DFT results

Formula	Space group	System	Method	Electronic density of states near the Fermi level (within about 0.4 eV) [states/eV per atom]
Ti4MoAl3	Cm	Pb substituting for Al (next to 4 Al, 2 Mo and 6 Ti), 1 in 15	r²SCAN	0.769
LaHfNbN3	P21/m	neutral Hf_Nb center, simulation box of 24 atoms	r²SCAN	0.299